[r²SCAN+rVV10 on rescaled PBEsol geometries] RuAl (space group Pm-3m), step along [011] on the Al-ended (100) surface, unreconstructed, one layer high, from the vicinal (6 -1 1) surface with terraces 12.6 Å wide, third lowest-energy edge termination in PBEsol at midway chemical potentials, whose least coordinated atom is Al with 7 neighbours, with 1 fewer Al atom per period than the crystal and its terraces would have (remark: this method missed its lab check; run without spin, though a magnetic state lies lower): step-edge formation energy per repeat (Δμ at the centre of the window between the elemental limits) = 2362 meV, step energy per unit length at chemical potentials midway between the pure-element limits = 560.4 meV/Å, E_step per period (Ru-rich, μ_Ru = μ of pure Ru) = 1662 meV, E_step per period (Al-rich, μ_Al = μ of pure Al) = 3062 meV